First-principles data

I3IrTe6 (R-3c, #167) by AMSET without the carriers' screening of phonons (r2SCAN's bands fitted to HSE06's, with spin-orbit coupling) → thermoelectric power from AMSET for 10¹⁹ holes/cm³ at 600 K 439 uV/K, intrinsic hole–polar-phonon scattering rate at 600 K 168.1 per ps, relative contribution of polar optical phonons to hole scattering in the pure crystal at 600 K 82 %, electrical conductivity σ computed with AMSET for 10¹⁹ cm⁻³ hole doping at 600 K 20 S/cm
Cu2MgSiSe2S2 (Pmn21), temperature: 600, bands: hse06, carriers: holes, doping: 19 by AMSET without the carriers' screening of phonons (r2SCAN's bands fitted to HSE06's, with spin-orbit coupling) → thermoelectric power from AMSET for 10¹⁹ holes/cm³ at 600 K 473 uV/K, AMSET power factor S²σ at optimal hole doping at 600 K 11.6 μW/(cm K²), peak thermoelectric power factor (PF) for holes along the most favorable axis calculated with AMSET at 600 K 27.7 μW/(cm K²), thermoelectric power factor (PF) anisotropy ratio, best/worst axis, with hole doping optimized for the best axis (AMSET, T = 600 K) 9.9, p-type zT_max at 600 K for an assumed κ_lat 0.53
CaPb3Te4 (R-3m), temperature: 600, bands: hse06, carriers: holes, doping: 19 by AMSET without the carriers' screening of phonons (r2SCAN's bands fitted to HSE06's, with spin-orbit coupling) → thermoelectric power from AMSET for 10¹⁹ holes/cm³ at 600 K 170 uV/K, AMSET power factor S²σ at optimal hole doping at 600 K 2.6 μW/(cm K²), peak thermoelectric power factor (PF) for holes along the most favorable axis calculated with AMSET at 600 K 5.4 μW/(cm K²), thermoelectric power factor (PF) anisotropy ratio, best/worst axis, with hole doping optimized for the best axis (AMSET, T = 600 K) 1.0, p-type zT_max at 600 K for an assumed κ_lat 0.15
BiS3Sc (Pnma, #62), temperature: 600, bands: hse06, carriers: holes, doping: 19 by AMSET without the carriers' screening of phonons (r2SCAN's bands fitted to HSE06's, with spin-orbit coupling) → thermoelectric power from AMSET for 10¹⁹ holes/cm³ at 600 K 441 uV/K, AMSET power factor S²σ at optimal hole doping at 600 K 4.3 μW/(cm K²), peak thermoelectric power factor (PF) for holes along the most favorable axis calculated with AMSET at 600 K 6.5 μW/(cm K²), thermoelectric power factor (PF) anisotropy ratio, best/worst axis, with hole doping optimized for the best axis (AMSET, T = 600 K) 3.1, p-type zT_max at 600 K for an assumed κ_lat 0.24
Ag2Ga2Se3Te (C2, #5), temperature: 600, bands: hse06, carriers: holes, doping: 19 by AMSET without the carriers' screening of phonons (r2SCAN's bands fitted to HSE06's, without spin-orbit coupling) → thermoelectric power from AMSET for 10¹⁹ holes/cm³ at 600 K 403 uV/K, AMSET power factor S²σ at optimal hole doping at 600 K 11.1 μW/(cm K²), peak thermoelectric power factor (PF) for holes along the most favorable axis calculated with AMSET at 600 K 13.1 μW/(cm K²), thermoelectric power factor (PF) anisotropy ratio, best/worst axis, with hole doping optimized for the best axis (AMSET, T = 600 K) 1.4, p-type zT_max at 600 K for an assumed κ_lat 0.45
AgCuZnSiTe4 (I-4), temperature: 600, bands: hse06, carriers: holes, doping: 19 by AMSET without the carriers' screening of phonons (r2SCAN's bands fitted to HSE06's, with spin-orbit coupling) → thermoelectric power from AMSET for 10¹⁹ holes/cm³ at 600 K 344 uV/K, AMSET power factor S²σ at optimal hole doping at 600 K 23.0 μW/(cm K²), peak thermoelectric power factor (PF) for holes along the most favorable axis calculated with AMSET at 600 K 23.6 μW/(cm K²), thermoelectric power factor (PF) anisotropy ratio, best/worst axis, with hole doping optimized for the best axis (AMSET, T = 600 K) 1.1, p-type zT_max at 600 K for an assumed κ_lat 0.78
Be2CuGaTe4 (I-4, #82), temperature: 600, bands: hse06, carriers: holes, doping: 19 by AMSET without the carriers' screening of phonons (r2SCAN's bands fitted to HSE06's, with spin-orbit coupling) → thermoelectric power from AMSET for 10¹⁹ holes/cm³ at 600 K 346 uV/K, AMSET power factor S²σ at optimal hole doping at 600 K 23.3 μW/(cm K²), peak thermoelectric power factor (PF) for holes along the most favorable axis calculated with AMSET at 600 K 23.4 μW/(cm K²), thermoelectric power factor (PF) anisotropy ratio, best/worst axis, with hole doping optimized for the best axis (AMSET, T = 600 K) 1.0, p-type zT_max at 600 K for an assumed κ_lat 0.86
As2SeTe2 (R-3m, #166), temperature: 600, carriers: holes, doping: 19 by AMSET, without screening, in r2SCAN with spin-orbit coupling → thermoelectric power from AMSET for 10¹⁹ holes/cm³ at 600 K 424 uV/K
Zn2Si2AsP3 (C2), temperature: 600, bands: hse06, carriers: holes, doping: 19 by AMSET without the carriers' screening of phonons (r2SCAN's bands fitted to HSE06's, without spin-orbit coupling) → thermoelectric power from AMSET for 10¹⁹ holes/cm³ at 600 K 406 uV/K, peak thermoelectric power factor (PF) for holes along the most favorable axis calculated with AMSET at 600 K 53.6 μW/(cm K²), thermoelectric power factor (PF) anisotropy ratio, best/worst axis, with hole doping optimized for the best axis (AMSET, T = 600 K) 1.2
InS6Sc3 (C2/c, #15), temperature: 600, bands: hse06, carriers: holes, doping: 19 by AMSET without the carriers' screening of phonons (r2SCAN's bands fitted to HSE06's, with spin-orbit coupling) → thermoelectric power from AMSET for 10¹⁹ holes/cm³ at 600 K 445 uV/K, AMSET power factor S²σ at optimal hole doping at 600 K 7.6 μW/(cm K²), peak thermoelectric power factor (PF) for holes along the most favorable axis calculated with AMSET at 600 K 12.3 μW/(cm K²), thermoelectric power factor (PF) anisotropy ratio, best/worst axis, with hole doping optimized for the best axis (AMSET, T = 600 K) 3.8, p-type zT_max at 600 K for an assumed κ_lat 0.34
AgGaMg2S4 (Pmn21, #31), temperature: 600, bands: hse06, carriers: holes, doping: 19 by AMSET without the carriers' screening of phonons (r2SCAN's bands fitted to HSE06's, with spin-orbit coupling) → thermoelectric power from AMSET for 10¹⁹ holes/cm³ at 600 K 580 uV/K, AMSET power factor S²σ at optimal hole doping at 600 K 3.3 μW/(cm K²), peak thermoelectric power factor (PF) for holes along the most favorable axis calculated with AMSET at 600 K 4.2 μW/(cm K²), thermoelectric power factor (PF) anisotropy ratio, best/worst axis, with hole doping optimized for the best axis (AMSET, T = 600 K) 2.4, p-type zT_max at 600 K for an assumed κ_lat 0.18
In2P4SnZn (I-4, #82), temperature: 600, bands: hse06, carriers: holes, doping: 19 by AMSET without the carriers' screening of phonons (r2SCAN's bands fitted to HSE06's, with spin-orbit coupling) → thermoelectric power from AMSET for 10¹⁹ holes/cm³ at 600 K 416 uV/K, AMSET power factor S²σ at optimal hole doping at 600 K 42.4 μW/(cm K²), peak thermoelectric power factor (PF) for holes along the most favorable axis calculated with AMSET at 600 K 42.8 μW/(cm K²), thermoelectric power factor (PF) anisotropy ratio, best/worst axis, with hole doping optimized for the best axis (AMSET, T = 600 K) 1.0, p-type zT_max at 600 K for an assumed κ_lat 1.13